{"formula": "interstitial Ga near the interface of amorphous HfO2 on amorphous In3GaZn2O8", "case": "3.5 Å into the amorphous HfO2 from interface 1, bonded to 5 O at charge +3, bonded to 1 Hf + 3 O at charge +1", "xc": "TASK", "remark": "one site in one model; one charge is only metastable; not converged with the cell's size; the same calculation in HSE06 missed its lab check", "transition level above valence band of amorphous In3GaZn2O8 (+3/+2) [eV]": 2.69, "transition level above valence band of amorphous In3GaZn2O8 (+3/+1) [eV]": 2.20}
{"formula": "near-interfacial O_i defect in an a-Al2O3/a-In3GaZn2O8 stack", "case": "2.5 Å into the amorphous In3GaZn2O8 from interface 2, bonded to 1 Ga + 2 In + 1 Zn at charge +1, bonded to 3 In + 1 Zn at charge -2", "xc": "HISS", "remark": "one site in one model; a metastable level in HSE06; not converged with the cell's size; the same calculation in HSE06 missed its lab check", "transition level above valence band of amorphous In3GaZn2O8 (-1/-2) [eV]": 1.62}